Computed values

compound	symmetry	case	functional	result
FeLi2F4	Pbam	-	r²SCANh	E_form -2.91 eV/atom
Ga2HgS2	P63/mmc	-	r²SCAN+rVV10	crystallographic density D_x 5.70 g cm⁻³; decomposition energy ΔE_d (compound minus competing phases) 37 meV atom⁻¹; atomization energy per atom 3.17 eV/atom
Pd3NbTe3	Pmmn	-	r²SCAN+rVV10	volume 22.1 Å^3/atom
WN2	Pn-3m	-	r²SCAN	calculated E_gap 0.35 eV
GeTcO4	Cmmm	-	r²SCANh	calculated E_gap 2.35 eV
CoVB4	P2/m	-	r²SCAN	net magnetic moment μ 0.00 Bohr magnetons per atom
MnFeC	P63mc	(10-12) surface, no spin	GGA-PBEsol	surface energy per unit area 3.56 J/m2
SiTe2Se2	P1	-	r²SCAN+rVV10	volume 30.1 Å^3/atom
WNbGaO6	P4/nmm	-	r²SCAN	calculated E_gap 0.79 eV
BiMn2BaAs	I4mm	-	r²SCAN	bulk modulus B_0 43 GPa
Ru4Ti3Sb2	R3m	-	r²SCAN	net magnetic moment μ 0.00 Bohr magnetons per atom
VSc2CoN4	C2/m	-	r²SCAN	volume 11.4 Å^3/atom